Compound	Case	Method	Remark	E_a relative to separately adsorbed reactants [eV]
step NH3* + Cl* → NH2* + HCl* on Mo(110) with a preadsorbed Cl coverage of 8.9 nm⁻²	cell cross-section 1.12 nm^2	RPBE//rev-vdW-DF2	the layer rearranges into a higher form than its reference, and a lower one may exist; the barrier may be too high, as the path starts above the reactants' lowest state	0.83